FeRh₅Al₄(105) slab (P4/mmm) by r²SCAN -> surface energy γ 2.09 J m-2
C₆H₆O₈N₄F₄(11-1) slab (P2₁/c) by r2SCAN+rVV10 -> surface energy γ 0.22 J m-2
Sc₁₂Cu₅In(110) slab (Immm) by r²SCAN -> surface energy γ 1.41 J m-2
6H-BaFeO3 (P63/mmc), (11-22) surface by r²SCAN -> surface energy γ 1.00 J m-2
AuZnAl(111) slab (F-43m) by r²SCAN -> surface energy γ 0.95 J m-2
Ta3GaC2 (P63/mmc), (10-10) surface by r²SCAN -> surface energy γ 2.13 J m-2
Zn8Ge4Si4BiP15 (P1), (1-10) surface by r²SCAN (remark: may be polar) -> surface energy γ 0.90 J m-2
PdIn7Se20 (P1), (100) surface by r2SCAN+rVV10 -> surface energy γ 0.24 J m-2
LaPd₂Au(221) slab (P4/mmm) by r²SCAN -> surface energy γ 0.87 J m-2
LiPd₃(110) slab (Pm-3m) by r²SCAN -> surface energy γ 1.52 J m-2
Ag₂HgSnSe₂S₂(100) slab (C2) by r2SCAN+rVV10 -> surface energy γ 0.35 J m-2
Ta4NbGe3 (I4/mcm), (101) surface by r²SCAN -> surface energy γ 1.90 J m-2